tetragonal AlInN₂ (aluminum indium nitride) in P4̄m2 was studied in optB88-vdW, where its θD from elastic constants equals 523.4 K.

Within DFT (PBE), tetragonal AlBAs₂ in P4̄m2 is found to have a θD from elastic constants of 475.2 K.

orthorhombic BaSrTiSnO₆ in Pmm2 was studied in rigid-ion Morse (force field) (remark: doubtful), where its θD from elastic constants equals 538.2 K.

orthorhombic CoNiPd₂ intermetallic in Pmm2 was studied in EAM (force field), where its θD from elastic constants equals 309.7 K.

Within PET-OMat-S (machine-learned potential), monoclinic GeSi₅P₂N₆ in Pm is found to have a θD from elastic constants of 655.8 K.

Within BLYP, tetragonal Sn₂Pb₂SeS₃ in P4/mmm is found to have a θD from elastic constants of 230.1 K.

Within PET-MAD-S 1.6 (machine-learned potential), orthorhombic Hf₂NbTa₂C₅ (hafnium niobium tantalum carbide) in Imm2 is found to have a θD from elastic constants of 519.3 K.

Within DFT (r2SCAN), monoclinic Ga₃AlSb₄ (gallium aluminum antimonide) in Cm is found to have a θD from elastic constants of 275.4 K.

monoclinic Mn₅Pt₃Ni₄ intermetallic in Pm was studied in PET-OMat-S (machine-learned potential) (remark: not the ground state), where its θD from elastic constants equals 352.6 K.

tetragonal AlGaAs₂ (aluminum gallium arsenide) in P4/mmm was studied in GFN1-xTB (tight binding), where its θD from elastic constants equals 285.9 K.

Within PET-OMat-S (machine-learned potential), rhombohedral As₂FeAlO₆ in R3m is found to have a θD from elastic constants of 390.6 K.

monoclinic Zn₅HgS₆ (zinc mercury sulfide) in Pm was studied in MACE-MPA-0+D3(BJ) (machine-learned potential), where its θD from elastic constants equals 283.8 K.